Calculated properties

gas-phase abstraction Ni(Me-amd)2 + OH → Ni(CH3NC(CH2)NCH3)(Me-amd) + H2O, Me-amd: N,N'-dimethylacetamidinate / transition-state theory with Eckart tunneling on PBE0-D3(BJ)//ωB97X-D3(BJ) (remark: not checked against measurements; overstated, as the saddle lies below the reactants) / log10 rate constant (cm3 molecule-1 s-1, 100 °C, high-P limit) -9.3 / log10 rate constant (cm3 molecule-1 s-1, 200 °C, high-P limit) -9.2 / log10 rate constant (cm3 molecule-1 s-1, 300 °C, high-P limit) -9.2 / log10 rate constant (cm3 molecule-1 s-1, 400 °C, high-P limit) -9.4
BBr₃ + GeH₄ → BHBr₂ + GeH₃Br (gas-phase ligand exchange) / transition-state theory with Eckart tunneling on r2SCAN-D4//ωB97X-D3(BJ) (remark: not checked against measurements) / log10 rate constant (cm3 molecule-1 s-1, 100 °C, high-P limit) -25.9 / log10 rate constant (cm3 molecule-1 s-1, 200 °C, high-P limit) -23.2 / log10 rate constant (cm3 molecule-1 s-1, 300 °C, high-P limit) -21.4 / log10 rate constant (cm3 molecule-1 s-1, 400 °C, high-P limit) -20.2
gas-phase protolysis Pt(CH3O)(CH3)2Cp + CH3OH → Pt(CH3O)2(CH3)Cp + CH4 / transition-state theory with Eckart tunneling on PBE0-D3(BJ)//ωB97X-D3(BJ) (remark: the same calculation in ωB97M-V missed its lab check on rates; part of the path wasn't followed, so the barrier may be higher) / log10 rate constant (cm3 molecule-1 s-1, 100 °C, high-P limit) -35.3 / log10 rate constant (cm3 molecule-1 s-1, 200 °C, high-P limit) -30.9 / log10 rate constant (cm3 molecule-1 s-1, 300 °C, high-P limit) -28.1 / log10 rate constant (cm3 molecule-1 s-1, 400 °C, high-P limit) -26.0
homogeneous gas-phase step Rh(Me-amd)(CO)₂ + O ⟶ Rh(CH₃NC(CH₃)NCH₂)(CO)₂ + OH, with Me-amd = N,N'-dimethylacetamidinate, Me-amd: N,N'-dimethylacetamidinate / transition-state theory with Eckart tunneling on r2SCAN-D4//ωB97X-D3(BJ) (remark: not checked against measurements; in ωB97M-V at 300 °C it's limited by collisions, so only an upper bound; overstated, as the saddle lies below the reactants; the pair may be trapped as a complex) / log10 rate constant (cm3 molecule-1 s-1, 100 °C, high-P limit) -9.2 / log10 rate constant (cm3 molecule-1 s-1, 200 °C, high-P limit) -9.2 / log10 rate constant (cm3 molecule-1 s-1, 300 °C, high-P limit) -9.2 / log10 rate constant (cm3 molecule-1 s-1, 400 °C, high-P limit) -9.1
the gas-phase abstraction Al(C2H5)3 + NH2 → Al(C2H4)(C2H5)2 + NH3 / transition-state theory with Eckart tunneling on PBE0-D3(BJ)//ωB97X-D3(BJ) (remark: in ωB97M-V at 300 °C it's limited by collisions, so only an upper bound; overstated, as the saddle lies below the reactants) / log10 rate constant (cm3 molecule-1 s-1, 100 °C, high-P limit) -9.2 / log10 rate constant (cm3 molecule-1 s-1, 200 °C, high-P limit) -9.2 / log10 rate constant (cm3 molecule-1 s-1, 300 °C, high-P limit) -9.1 / log10 rate constant (cm3 molecule-1 s-1, 400 °C, high-P limit) -9.1
reaction of AlH(CH₃)₂ with CH₃SH to form AlH(CH₃S)(CH₃) and CH₄ in the gas phase / transition-state theory with Eckart tunneling on r2SCAN-D4//ωB97X-D3(BJ) (remark: the same calculation in ωB97M-V missed its lab check on rates) / log10 rate constant (cm3 molecule-1 s-1, 100 °C, high-P limit) -13.6 / log10 rate constant (cm3 molecule-1 s-1, 200 °C, high-P limit) -13.8 / log10 rate constant (cm3 molecule-1 s-1, 300 °C, high-P limit) -13.8 / log10 rate constant (cm3 molecule-1 s-1, 400 °C, high-P limit) -13.8
WBr₅ + TiCl₄ → WBr₄Cl + TiBrCl₃ (gas-phase ligand exchange) / transition-state theory with Eckart tunneling on PBE0-D3(BJ)//ωB97X-D3(BJ) (remark: not checked against measurements; overstated, as the saddle lies below the reactants; strong spin-orbit coupling is left out) / log10 rate constant (cm3 molecule-1 s-1, 100 °C, high-P limit) -14.2 / log10 rate constant (cm3 molecule-1 s-1, 200 °C, high-P limit) -14.5 / log10 rate constant (cm3 molecule-1 s-1, 300 °C, high-P limit) -14.8 / log10 rate constant (cm3 molecule-1 s-1, 400 °C, high-P limit) -14.9
the gas-phase abstraction Ta((CH3)3CN)(N(CH3)2)3 + CH3 → Ta((CH3)3CN)(CH3NCH2)(N(CH3)2)2 + CH4 / transition-state theory with Eckart tunneling on PBE0-D3(BJ)//ωB97X-D3(BJ) (remark: not checked against measurements) / log10 rate constant (cm3 molecule-1 s-1, 100 °C, high-P limit) -15.1 / log10 rate constant (cm3 molecule-1 s-1, 200 °C, high-P limit) -14.7 / log10 rate constant (cm3 molecule-1 s-1, 300 °C, high-P limit) -14.4 / log10 rate constant (cm3 molecule-1 s-1, 400 °C, high-P limit) -14.1
the gas-phase ligand exchange Ga(CH3)3 + SiCl(CH3)3 → Ga(CH3)2Cl + Si(CH3)4 / transition-state theory with Eckart tunneling on r2SCAN-D4//ωB97X-D3(BJ) (remark: not checked against measurements) / log10 rate constant (cm3 molecule-1 s-1, 100 °C, high-P limit) -32.9 / log10 rate constant (cm3 molecule-1 s-1, 200 °C, high-P limit) -29.2 / log10 rate constant (cm3 molecule-1 s-1, 300 °C, high-P limit) -26.8 / log10 rate constant (cm3 molecule-1 s-1, 400 °C, high-P limit) -25.0
homogeneous gas-phase step Rh(Me-amd)(CO)₂ + F ⟶ Rh(CH₃NC(CH₃)NCH₂)(CO)₂ + HF, with Me-amd = N,N'-dimethylacetamidinate, Me-amd: N,N'-dimethylacetamidinate / transition-state theory with Eckart tunneling on PBE0-D3(BJ)//ωB97X-D3(BJ) (remark: not checked against measurements; in ωB97M-V at 300 °C it's limited by collisions, so only an upper bound; a lower saddle may exist; overstated, as the saddle lies below the reactants) / log10 rate constant (cm3 molecule-1 s-1, 100 °C, high-P limit) -9.3 / log10 rate constant (cm3 molecule-1 s-1, 200 °C, high-P limit) -9.2 / log10 rate constant (cm3 molecule-1 s-1, 300 °C, high-P limit) -9.2 / log10 rate constant (cm3 molecule-1 s-1, 400 °C, high-P limit) -9.2
Rh(Me-amd)(CO)₂ + CH₃CH₂I → Rh(Me-amd)(C₂H₅)I(CO)₂ oxidative addition in the gas phase, Me-amd: N,N'-dimethylacetamidinate / transition-state theory with Eckart tunneling on r2SCAN-D4//ωB97X-D3(BJ) (remark: the same calculation in ωB97M-V missed its lab check on rates; may be far slower at low pressure; backside and radical paths weren't searched) / log10 rate constant (cm3 molecule-1 s-1, 100 °C, high-P limit) -34.5 / log10 rate constant (cm3 molecule-1 s-1, 200 °C, high-P limit) -30.5 / log10 rate constant (cm3 molecule-1 s-1, 300 °C, high-P limit) -27.9 / log10 rate constant (cm3 molecule-1 s-1, 400 °C, high-P limit) -26.0
gas-phase silylation Co(EtCp)2 + SiH4 → Co(EtCp)(SiH3) + EtCpH, EtCpH: 1-ethylcyclopentadiene / transition-state theory with Eckart tunneling on r2SCAN-D4//ωB97X-D3(BJ) (remark: not checked against measurements; part of the path wasn't followed, so the barrier may be higher; needs a change of spin, so may be far slower) / log10 of the high-pressure-limit rate constant (cm³ molecule⁻¹ s⁻¹) at 100 °C for the doublet pathway -30.6 / log10 of the high-pressure-limit rate constant (cm³ molecule⁻¹ s⁻¹) at 200 °C for the doublet pathway -25.4 / log10 of the high-pressure-limit rate constant (cm³ molecule⁻¹ s⁻¹) at 300 °C for the doublet pathway -22.9 / log10 of the high-pressure-limit rate constant (cm³ molecule⁻¹ s⁻¹) at 400 °C for the doublet pathway -21.5
homogeneous gas-phase silylation step IrCl₃ + SiHCl₃ → Ir(SiCl₃)Cl₂ + HCl / transition-state theory with Eckart tunneling on PBE0-D3(BJ)//ωB97X-D3(BJ) (remark: not checked against measurements; overstated, as the saddle lies below the reactants; strong spin-orbit coupling is left out) / log10 rate constant (cm3 molecule-1 s-1, 100 °C, high-P limit) -9.6 / log10 rate constant (cm3 molecule-1 s-1, 200 °C, high-P limit) -9.6 / log10 rate constant (cm3 molecule-1 s-1, 300 °C, high-P limit) -9.9 / log10 rate constant (cm3 molecule-1 s-1, 400 °C, high-P limit) -10.5
reaction of SiF₃I with HI to form SiF₂I₂ and HF in the gas phase / transition-state theory with Eckart tunneling on PBE0-D3(BJ)//ωB97X-D3(BJ) (remark: the same calculation in ωB97M-V missed its lab check on rates) / log10 rate constant (cm3 molecule-1 s-1, 100 °C, high-P limit) -36.0 / log10 rate constant (cm3 molecule-1 s-1, 200 °C, high-P limit) -31.2 / log10 rate constant (cm3 molecule-1 s-1, 300 °C, high-P limit) -28.0 / log10 rate constant (cm3 molecule-1 s-1, 400 °C, high-P limit) -25.8
reaction of SiH₃CH₃ with H₂ to form SiH₄ and CH₄ in the gas phase / transition-state theory with Eckart tunneling on ωB97M-V//ωB97X-D3(BJ) (remark: this method missed its lab check on rates) / log10 rate constant (cm3 molecule-1 s-1, 100 °C, high-P limit) -53.5 / log10 rate constant (cm3 molecule-1 s-1, 200 °C, high-P limit) -45.1 / log10 rate constant (cm3 molecule-1 s-1, 300 °C, high-P limit) -39.4 / log10 rate constant (cm3 molecule-1 s-1, 400 °C, high-P limit) -35.3
reaction of In(CH₃)₂(NH₂) with NH₃ to form In(CH₃)(NH₂)₂ and CH₄ in the gas phase / transition-state theory with Eckart tunneling on CCSD(T)//ωB97X-D3(BJ) (remark: the same calculation in ωB97M-V missed its lab check on rates; its basis overbinds saddles with such heavy atoms, so the barrier is probably too low) / log10 rate constant (cm3 molecule-1 s-1, 100 °C, high-P limit) -25.6 / log10 rate constant (cm3 molecule-1 s-1, 200 °C, high-P limit) -23.2 / log10 rate constant (cm3 molecule-1 s-1, 300 °C, high-P limit) -21.5 / log10 rate constant (cm3 molecule-1 s-1, 400 °C, high-P limit) -20.3
gas-phase silylation Cu(P(CH3)3)(acac) + Si2H6 → Cu(P(CH3)3)(SiH3) + SiH3OC(CH3)(CHC(CH3)(O)), acac: acetylacetonate / transition-state theory with Eckart tunneling on ωB97M-V//ωB97X-D3(BJ) (remark: not checked against measurements) / log10 rate constant (cm3 molecule-1 s-1, 100 °C, high-P limit) -24.8 / log10 rate constant (cm3 molecule-1 s-1, 200 °C, high-P limit) -22.9 / log10 rate constant (cm3 molecule-1 s-1, 300 °C, high-P limit) -21.6 / log10 rate constant (cm3 molecule-1 s-1, 400 °C, high-P limit) -20.7
oxidative addition reaction IrH(PF₃)₃ + CH₃OH → IrH₂(CH₃O)(PF₃)₃ in the gas phase / transition-state theory with Eckart tunneling on ωB97M-V//ωB97X-D3(BJ) (remark: this method missed its lab check on rates; in ωB97M-V at 300 °C it's limited by the product's own Gibbs energy, so only an upper bound; a species has a lower, rearranged form; needs a change of spin, so may be far slower; may be far slower at low pressure; a path in another spin may be far faster; strong spin-orbit coupling is left out; a species is a high-lying triplet, not what would really form) / log10(k∞/cm³ molecule⁻¹ s⁻¹) at 100 °C on the singlet surface -50.7 / log10(k∞/cm³ molecule⁻¹ s⁻¹) at 200 °C on the singlet surface -42.8 / log10(k∞/cm³ molecule⁻¹ s⁻¹) at 300 °C on the singlet surface -37.7 / log10(k∞/cm³ molecule⁻¹ s⁻¹) at 400 °C on the singlet surface -34.0
gas-phase abstraction Pt(MeCp)(CH3)3 + CF3 → Pt(MeCp)(CH2)(CH3)2 + CHF3 / transition-state theory with Eckart tunneling on PBE0-D3(BJ)//ωB97X-D3(BJ) (remark: not checked against measurements) / log10 rate constant (cm3 molecule-1 s-1, 100 °C, high-P limit) -16.0 / log10 rate constant (cm3 molecule-1 s-1, 200 °C, high-P limit) -15.8 / log10 rate constant (cm3 molecule-1 s-1, 300 °C, high-P limit) -15.6 / log10 rate constant (cm3 molecule-1 s-1, 400 °C, high-P limit) -15.4
gas-phase ligand exchange NiCp(NO) + AlCl3 → NiCl(NO) + AlCpCl2 / transition-state theory with Eckart tunneling on ωB97M-V//ωB97X-D3(BJ) (remark: not checked against measurements; in ωB97M-V at 300 °C it's limited by the products' separation, so only an upper bound; spin-contaminated; one step's saddle wasn't found in DFT; overstated, as the saddle lies below the reactants) / log10 rate constant (cm3 molecule-1 s-1, 100 °C, high-P limit) -20.4 / log10 rate constant (cm3 molecule-1 s-1, 200 °C, high-P limit) -17.8 / log10 rate constant (cm3 molecule-1 s-1, 300 °C, high-P limit) -16.1 / log10 rate constant (cm3 molecule-1 s-1, 400 °C, high-P limit) -14.9
gas-phase ligand exchange Ta((CH3)3CN)(N(CH3)2)3 + SiH2Cl2 → TaH((CH3)3CN)(N(CH3)2)2 + SiHCl2N(CH3)2 / transition-state theory with Eckart tunneling on ωB97M-V//ωB97X-D3(BJ) (remark: not checked against measurements) / log10 rate constant (cm3 molecule-1 s-1, 100 °C, high-P limit) -19.3 / log10 rate constant (cm3 molecule-1 s-1, 200 °C, high-P limit) -18.6 / log10 rate constant (cm3 molecule-1 s-1, 300 °C, high-P limit) -18.1 / log10 rate constant (cm3 molecule-1 s-1, 400 °C, high-P limit) -17.7
reaction of TaCl₂F₃ with HCl to form TaCl₃F₂ and HF in the gas phase / transition-state theory with Eckart tunneling on ωB97M-V//ωB97X-D3(BJ) (remark: this method missed its lab check on rates) / log10 rate constant (cm3 molecule-1 s-1, 100 °C, high-P limit) -17.1 / log10 rate constant (cm3 molecule-1 s-1, 200 °C, high-P limit) -16.3 / log10 rate constant (cm3 molecule-1 s-1, 300 °C, high-P limit) -15.8 / log10 rate constant (cm3 molecule-1 s-1, 400 °C, high-P limit) -15.4
Cl + Nb(CH₃)₃Cl₂ → HCl + Nb(CH₂)(CH₃)₂Cl₂ (abstraction, gas phase) / transition-state theory with Eckart tunneling on PW6B95-D3(BJ)//ωB97X-D3(BJ) (remark: not checked against measurements) / log10 rate constant (cm3 molecule-1 s-1, 100 °C, high-P limit) -9.4 / log10 rate constant (cm3 molecule-1 s-1, 200 °C, high-P limit) -9.5 / log10 rate constant (cm3 molecule-1 s-1, 300 °C, high-P limit) -9.7 / log10 rate constant (cm3 molecule-1 s-1, 400 °C, high-P limit) -9.8
gas-phase oxygen atom transfer reaction Ir(CH₂CHCH₂)(CO)₃ + N₂O → IrO(CH₂CHCH₂)(CO)₃ + N₂ / transition-state theory with Eckart tunneling on PW6B95-D3(BJ)//ωB97X-D3(BJ) (remark: the same calculation in ωB97M-V missed its lab check on rates; the pair may be trapped as a complex; a far lower saddle may exist) / log10 rate constant (cm3 molecule-1 s-1, 100 °C, high-P limit) -38.8 / log10 rate constant (cm3 molecule-1 s-1, 200 °C, high-P limit) -33.3 / log10 rate constant (cm3 molecule-1 s-1, 300 °C, high-P limit) -29.7 / log10 rate constant (cm3 molecule-1 s-1, 400 °C, high-P limit) -27.1